Computed values

With DFT (r2SCAN), we obtain for ZnZr4O2 [Cmcm] an enthalpy of formation of -1.71 eV atom⁻¹.
With DFT (r2SCAN), we obtain for K3GeO3(NH2) [P-1] an enthalpy of formation of -1.36 eV atom⁻¹.
With r2SCAN+rVV10, we obtain for NiPr5Sb2 [Pbam] an enthalpy of formation of -0.84 eV atom⁻¹.
Calculations on Sr3LaC2N4F5 [Cm] with r2SCAN+rVV10 yield an enthalpy of formation of -2.64 eV atom⁻¹.